Calculated properties

crystal & system & method & remark & result \\
\hline
gas-phase reaction PbCl2 → PbCl + Cl & - & ωB97M-V//PBE0-D3(BJ) & spin-orbit coupling is treated only roughly & BDE at 298 K 323.9 kJ/mol; Gibbs energy change on reaction at 298 K and 1 bar 290 kJ/mol; Gibbs energy change on reaction at 500 K and 1 bar 267 kJ/mol; Gibbs energy change on reaction at 700 K and 1 bar 244 kJ/mol \\
the reaction HI* → H* + I* on Ni/Si-terminated NiSi(010) (axes b < a < c) & - & r2SCAN+rVV10//rev-vdW-DF2 & not checked against measurements & reaction energy E_rxn, non-interacting separate adsorbates -1.86 eV \\
the gas-phase dissociative ionization e⁻ + AuBr → Au + Br⁺ + 2 e⁻ & - & B2GP-PLYP-D3(BJ)//ωB97X-D3(BJ) & not checked against measurements; includes a large, rough spin-orbit shift & minimum energy thermochemically required for the reaction at 0 K 14.22 eV \\
complexation equilibrium [Ga(HO2)(H2O)5]²⁺ + HO2⁻ ⇌ [Ga(HO2)2(H2O)4]⁺ + H2O in water & ligand, in any protonation state: peroxide & ωB97M-V/SMD//B3LYP-D4 with 12 explicit outer waters & this method missed its lab check; the method's mean absolute error on like measurements is 1.8 log units & lg K for complex formation at 25 °C 6.0; standard molar Gibbs energy of reaction at 25 °C -34.3 kJ/mol \\